Formula  Symmetry  Case  Method  Remark  Result
Mg2PtSn  P4/mmm  -  LDA  -  lowest optical phonon at the zone centre (negative if imaginary) 56.02 cm⁻¹
Hf$_{2}$AlN (11$\bar{2}$0)  R$\bar{3}$m  d$_{slab}$ = 6.3 Å  r2SCAN  -  surface energy 2.0 J/m2
Mg9Si5  P63/m  -  mBEEF  doubtful: the average over energy may be far from the value at the Fermi level itself, and can even change the other way  density of states within about 0.4 eV of the Fermi level 0.051 states/eV per atom
Ni$_{3}$RhAl$_{8}$  Pm$\bar{3}$m  -  PBEsol  -  bulk modulus 123 GPa
CoNi$_{3}$Al$_{4}$  Cmmm  -  PBEsol+DMFT  -  largest lasting moment of a d shell in the paramagnet 0.295 μB; largest instantaneous moment of a d shell 1.334 μB
HgZnS$_{2}$  Pna2$_{1}$  point defect $\mathrm{As_{S}}$ (site 1 of 2), on 1 of 16 sublattice sites  HSE06  -  computed widest gap near the Fermi level 1.376 eV; computed gap between filled and empty levels 0.000 eV
Ca$_{2}$ZnNSb  P2$_{1}$/m  -  MACE-MPA-0 (machine-learned potential)  -  volume 22 Å³/atom
Ti$_{3}$InN  Pm$\bar{3}$m  point defect $\mathrm{Rh_{In}}$, on 1 of 8 sublattice sites  r2SCAN  doubtful: the moment doesn't fit the electron count, so bands are partly filled on this k-mesh  net spin moment of the cell 8.871 μB; largest spin moment on one atom 0.401 μB